## Co-Ni-Pd compound CoNi₃Pd₄ in R3̄m
PBEsol results
near-Fermi-level density of states (DOS, window half-width ≈ 0.4 eV): 1.407 states/eV per atom
spin polarisation near the Fermi level: -64.86 %
largest single-site spin moment (m_max): 1.976 μ_B
mixing enthalpy with respect to R3̄m CoPd and R3̄m NiPd: 3.070 meV atom⁻¹